[hybrid DFT (HSE06)] GaAl2P3 [P3m1, trigonal]: theoretical band gap = 2.3 eV
[DFT (PBEsol)] Y3ScPt4Bi4 [P-43m, cubic]: formation energy = -1.0 eV per atom
[DFT (PBEsol)] K2BrCl [P4/mmm, tetragonal], neutral chlorine-on-bromine antisite (Cl_Br), 32-atom cell: mean outward shift of the defect site's first shell of neighbours = -0.047 Å, largest shift of a host atom = 0.048 Å
[DFT (PBE)] PtNiSi2 [Pmc21, orthorhombic] (remark: doubtful: it includes the strain energy of another functional's geometry): formation energy = -0.6 eV per atom
[r2SCAN+SOC] h-TiAl2, hafnium substitutional on titanium (Hf_Ti), 1 in 12 (remark: doubtful: it includes the strain energy of another functional's geometry): substitution energy = 0.1 eV
[RPBE] Mg3CdO4 [P-43m, cubic]: volume = 14 Å³ per atom
[DFT (PBE)] Ge3C [P3m1, trigonal], neutral interstitial hydrogen (H_i), 36-atom cell, C-rich: formation energy = -0.1 eV
[DFT (PBE)] BaSrTiO4 [I4mm] (remark: doubtful: it includes the strain energy of another functional's geometry): formation energy = -3.0 eV per atom [experiment: BaSrTiO4 (phase not stated): formation enthalpy = -2276.1 kJ/mol]